Calculated properties

Compound  Case  Theory  Remark  (+2/0) charge transition level above the a-In$_2$O$_3$ VBM [eV]
an O vacancy with Mg in place of Hf beside it near the interface of amorphous HfO2 on amorphous In2O3  0.0 Å into the amorphous HfO2 from interface 1  hybrid DFT (HSE06)  one site in one model; this method missed its lab check  1.38